La3Sb2Se3(001) slab (space group I4/mmm) / r2SCAN / adsorption energy of whole H2 in r2SCAN: -0.07 eV